{"compound": "Ba3LaC4", "space_group": "I4/mmm", "system": "on the lattice of Ba3LaO4", "method": "HSE12s+SOC", "calculated bandgap energy [eV]": 0.00}
{"compound": "Ti3Mo3Ge2Si", "space_group": "P-62m", "system": "uniaxial strain ∥ [0001]: +2%, transverse dimensions constant", "method": "r²SCAN", "calculated bandgap energy [eV]": 0.00}
{"compound": "Cd2Hg2SSe2Te", "space_group": "C2", "method": "rVV10", "calculated bandgap energy [eV]": 0.00}
{"compound": "InGa4Al3N8", "space_group": "R3m", "method": "r²SCANh+SOC", "calculated bandgap energy [eV]": 2.16}
{"compound": "Ti3VC2Si2", "space_group": "P3m1", "system": "in the Ti3VC2Ge2 lattice", "method": "HSE", "calculated bandgap energy [eV]": 0.00}
{"compound": "BaSr5SSe3Te2", "space_group": "Cm", "system": "ε_[100] = -0.8%, uniaxial", "method": "r²SCAN+D4", "calculated bandgap energy [eV]": 2.20}
{"compound": "Tl2CuAgS2", "space_group": "P-4m2", "method": "r²SCAN+rVV10", "calculated bandgap energy [eV]": 0.60}
{"compound": "LaGaF6", "space_group": "R-3", "system": "in the LaRhF6 lattice", "method": "r²SCAN", "remark": "doubtful: it relaxed to a cell whose proportions differ from the given one's by over 8%", "calculated bandgap energy [eV]": 7.25}